compound & symmetry & system & theory & remark & result \\
\hline
Mg$_{2}$BiAsP$_{2}$ & No. 1 & - & HSE & - & calculated band gap 1.34 eV \\
Sn$_{3}$Ge$_{2}$Pb & No. 119 & - & r²SCAN & - & density 6.155 g/cm³; mean distance to the nearest neighbour 2.717 Å; lattice constant a 4.467 Å; lattice constant c 19.16 Å; mean distance from the Pb site to its 4 nearest neighbours 2.867 Å \\
molybdenum dinitride & No. 194 & -2.4% uniaxial strain along [11-20] & PET-OMAD-S (machine-learned potential) & - & volume 9.2 Å³/atom \\
Ac$_{2}$Se$_{2}$Te & No. 164 & - & r²SCAN & - & calculated band gap 2.34 eV \\
Ac$_{2}$SeSBr$_{2}$ & No. 115 & - & r²SCAN & - & volume 33.3 Å³/atom \\
Cu$_{4}$Si & No. 87 & +1.5% uniaxial strain along [001] & optB88-vdW & - & density of states within about 0.2 eV of the Fermi level 0.271 states/eV per atom; energy relative to the unstrained cell 0.815 meV/atom; uniaxial stress, positive in tension 1.537 GPa \\
ordered BeSe$_{0.5}$Te$_{0.5}$ & No. 122 & - & PET-OMAD-S (machine-learned potential) & - & bulk modulus 68 GPa \\
Y3Ag4InSe8 & C2/m & - & r²SCAN & doubtful: it includes the strain energy of another functional's geometry & formation energy -1.11 eV/atom \\
Fe$_{6}$CoNi$_{3}$ & No. 38 & - & EAM (force field) & - & shear modulus (Hill average) 44.65 GPa; Young's modulus (Hill average) 120.6 GPa; highest zone-centre vibration of the computed cell 295.5 cm⁻¹; Poisson's ratio (Hill average) 0.351; longitudinal speed of sound in a polycrystal 4.846 km/s; transverse speed of sound in a polycrystal 2.322 km/s \\
CsAgAsCl$_{6}$ & No. 5 & - & HSE & - & formation energy -0.88 eV/atom \\
ZnIn$_{2}$ZrN$_{4}$ & No. 82 & on the lattice of ZnSc2ZrN4 & PBEsol+U & - & calculated smallest direct gap 1.890 eV \\
SiGe & Pmma & at 1 GPa & r²SCAN & - & longest distance from Ge to its first shell of neighbours 2.429 Å; change in volume -1.143 % \\
ordered In$_{0.5}$Al$_{0.5}$As$_{0.5}$Sb$_{0.5}$ & No. 17 & - & r²SCAN & - & formation energy -0.34 eV/atom \\
Ta$_{2}$Hf$_{5}$ & No. 139 & - & r²SCAN & - & volume 21.2 Å³/atom \\
Ni$_{2}$Ga$_{2}$Sn & No. 164 & -1.5% biaxial strain in the (0001) plane & HSE & - & lowest optical phonon at the zone centre (negative if imaginary) 109.7 cm⁻¹ \\
Cd$_{2}$ZnSe$_{2}$Te & No. 119 & - & LMBJ & - & hole mass (harmonic mean over directions) 0.379 m_e \\